{"formula": "β-AgAlO₂", "xc": "r2SCAN+rVV10, without spin-orbit coupling, over all directions", "average electron effective mass [m_0]": 0.39}
{"formula": "MgZnGe₃Te₅", "sg": "R3m, rhombohedral", "xc": "r2SCAN with independent particles and HSE06's gap, where absorption reaches 1 per μm", "remark": "by direct transitions alone, 0.07 eV above the indirect gap", "absorption onset (α = 1 μm⁻¹) [eV]": 1.46}